DFT results

Compound & Symmetry & System & Theory & Result \\
\hline
ordered Sn$_{0.25}$Ge$_{0.625}$Si$_{0.125}$ & P3m1 & Sb-for-Sn substitution (Sb$_{\mathrm{Sn}}$) (next to 4 Ge), Sb doping level: 25% & DFT-r2SCAN & cell length a 4.172 Å; lattice constant c 13.64 Å; average distance from the dopant site to its 4 nearest neighbors 2.661 Å; per-atom volume change ΔV/V$_{0}$ 1.127 % \\
Ag$_{5}$Cu$_{2}$ & R-3m & - & DFT-r2SCAN & cell length a 2.840 Å; lattice constant c 47.33 Å; ρ$_{calc}$ 10.04 g cm⁻³; mean nearest-neighbour (NN) spacing 2.690 Å; shortest interatomic distance 2.462 Å \\
In$_{4}$GaAlAs$_{6}$ & C222 & - & DFT-r2SCAN & cell length a 5.954 Å; lattice parameter b 17.92 Å; lattice constant c 5.954 Å \\
ordered FeTe$_{1.5}$Se$_{0.5}$ & Pm & Ru-for-Fe substitution (Ru$_{\mathrm{Fe}}$) (next to 2 Se and 4 Te), 1 out of 8 & DFT-r2SCAN & cell length a 5.155 Å; lattice parameter b 3.837 Å; lattice constant c 6.160 Å; average distance from the dopant site to its 6 nearest neighbors 2.582 Å; per-atom volume change ΔV/V$_{0}$ 1.274 % \\